Computed values

r²SCAN+rVV10 run on chalcopyrite-type zinc tin antimonide finished: theoretical density = 5.72 g/cm^3, decomposition energy (negative if stable) = -41 meV atom⁻¹, atomisation energy per atom = 2.77 eV/atom; vs observed: density = 5.752 g/cm³ (chalcopyrite, X-ray)
HSE06 run on cubic Na₂LiAlH₆ (space group Fm3̄m, no. 225) finished: calculated direct band gap = 3.91 eV
PET-OMat, Reuss's bound at 300 K (on a structure that the potential relaxed and DFT didn't) run on Li3Ni2Cu3 (space group P-62m) finished: Reuss-averaged bulk modulus BR at 300 K (ML potential) = 70 GPa
linear response in PBEsol run on rhombohedral V₃Re₃OsSi (space group R3̄m, no. 166) finished: λep = 0.26
r²SCAN+rVV10 run on Sb3S4Cl (space group C2/m) finished: net spin moment = 0.00 μ_B/atom
r2SCAN run on hexagonal MgCo₃SiB (space group P6̄2m, no. 189), nonmagnetic calculation finished: B0 = 208 GPa
r2SCAN run on tetragonal Zr₂CoH₅ (space group P4/ncc, no. 130) finished: ΔHf = -0.47 eV/atom
r²SCAN+D4 run on As2O3Te2Cl8 (space group P-43m) finished: volume per atom = 29.9 Å³/atom